Computed values

Task: estimate the r²SCAN result for a (001) film of Tl2ZrBr6 (about 12 Å thick (on the ordered crystal's own axes), with I for the outermost Br).
Answer: CBM depth below vacuum 3.90 eV

Q: What does r²SCAN give for the (100) surface of LaPt3Sb (space group I4mm) (12.5 Å film)?
A: The avg. NN distance rNN is 2.660 Å, the slab thickness between the outermost nuclei is 12.09 Å and the shortest interatomic contact is 2.532 Å.

Task: estimate the r²SCAN result for a (10-10) slab of BaNiGe2 (space group R-3m, #166) (11.7-Å-thick slab).
Answer: avg. NN distance rNN 2.617 Å, slab thickness between the outermost nuclei 10.92 Å and shortest interatomic contact 2.278 Å

Q: What does PBEsol give for the (010) surface of Mg5VO6 (space group C2/m) (9.0 Å film)?
A: The theoretical electronic band gap is 0.00 eV.

Q: What does HSE06 give for a (11-20) slab of RuNi2Cu (space group P-6m2, #187) (7.7-Å-thick slab)?
A: The N(E) within ~0.2 eV of EF is 0.575 states/eV per atom.

Task: estimate the r²SCAN result for a neutral Ca-site vacancy (V_Ca) in CaPdAu (space group C2/m, #12) (supercell of 36 atoms).
Answer: N(E) within ~0.4 eV of EF 0.341 states/eV per atom

Q: What does HSE06 give for a neutral S vacancy in ThAsS (space group P4/nmm) (24-atom cell)?
A: The N(E) within ~0.4 eV of EF is 0.320 states/eV per atom.

Q: What does GW (G0W0 from PBEsol) give for a (1 0 0) slab of ordered In0.8Ga0.2P (space group I-4, #82) (13.7-Å-thick slab)?
A: The theoretical electronic band gap is 1.77 eV.
When bulk In0.8Ga0.2P (alloy, F-43m) is measured, the band gap is 1.54 eV (single crystal, 300 K, direct, absorption).

Task: estimate the r²SCAN result for Pt3Ni5 (space group P4/mmm).
Answer: lowest q = 0 optical phonon frequency ν_opt (minus sign if imaginary) 58.08 cm-1

Task: estimate the r²SCAN result for a Sr atom occupying a Ba lattice site (Sr_Ba) in BaZnGa (space group P63/mmc, #194) (substitution level 1/8).
Answer: N(E) within ~0.4 eV of EF 0.776 states/eV per atom

Task: estimate the r2SCAN+rVV10 result for CoSnPb (space group P4/mbm, #127).
Answer: E_form 0.23 eV atom⁻¹

Q: What does WC give for a neutral Ag vacancy in CsAgCl2 (space group P4/nmm) (32-atom cell, from the pure elements)?
A: The E_form is 0.68 eV.

Q: What does PBEsol give for a 2D form of LiCN4H2O?
A: The theoretical widest DOS gap near the Fermi level EF is 4.332 eV and the theoretical energy gap between occupied and unoccupied states is 4.332 eV.

Q: What does PBEsol give for a neutral Cl vacancy (4-fold site) in Cs2AgCl7 (space group C2/m) (30-atom cell, from the pure elements)?
A: The E_form is 1.24 eV.

Q: What does rSCAN give for a Rh atom occupying a Pb lattice site (Rh_Pb) in beta-lead(IV) oxide (substitution level 1/8) (remark: doubtful)?
A: The total spin magnetic moment of the cell is 1.074 μB.

Q: What does r²SCAN give for a Pb atom occupying an Al lattice site (Pb_Al) (site 2 of 2) in ordered Ga0.625Al0.375Sb (space group Amm2, #38) (substitution level 1/6)?
A: The theoretical energy gap between occupied and unoccupied states is 0.000 eV.

Task: estimate the PET-MAD-S 1.6 (machine-learned potential) result for HfMoS2TeSe (space group Imm2, #44).
Answer: Voigt–Reuss–Hill shear modulus 16.62 GPa, Young's modulus (Voigt–Reuss–Hill average) 44.35 GPa, largest normal-mode wavenumber at the simulation cell's Brillouin-zone center 381.5 cm-1, enthalpy of mixing ΔH_mix from the Imm2 end members Hf2S2TeSe and Mo2S2TeSe 99.54 meV atom⁻¹, Poisson's ratio (Hill) 0.334 and aggregate compressional wave velocity VP 3.202 km s⁻¹

Task: estimate the r²SCAN result for a neutral Te-on-Cd antisite (Te_Cd) (site 3 of 4) in ordered CdSe0.75Te0.25 (space group Pm, #6) (supercell of 32 atoms).
Answer: total spin magnetic moment of the cell 2 μB and highest spin moment of any atom 0.625 μB

Q: What does PBEsol give for a neutral Sn vacancy in Nb5GaSn2 (space group C2/c) (32-atom cell)?
A: The N(E) within ~0.4 eV of EF is 0.687 states/eV per atom.

Q: What does r2SCAN+SOC give for Nb10CuRh (space group C2/m)?
A: The N(E) within ~0.4 eV of EF is 0.928 states/eV per atom.

Q: What does revTPSS give for AuAlS2 (space group Ibam, #72)?
A: The theoretical electronic band gap is 1.47 eV.

Task: estimate the PBEsol result for a neutral Mn-site vacancy (V_Mn) (site 2 of 2) in YMn2Si (space group R3m, #160) (32-atom host supercell, chemical potentials taken from the elemental phases).
Answer: E_form 2.04 eV

Task: estimate the r2SCAN+SOC result for a (0 1 0) slab of LaScC (space group Pmmn, #59) (13.7-Å-thick slab) (remark: doubtful: it includes the strain energy of another functional's geometry).
Answer: surface energy γ 0.91 J m⁻²

Q: What does r²SCAN give for ordered Mg0.125Cd0.125Hg0.5Zn0.25Te (space group Cm, #8)?
A: The hole conductivity effective mass (directional harmonic mean) is 0.105 m₀ and the enthalpy of mixing ΔH_mix from the P3m1 end members CdHg2ZnTe4 and MgHg2ZnTe4 is 0.118 meV atom⁻¹.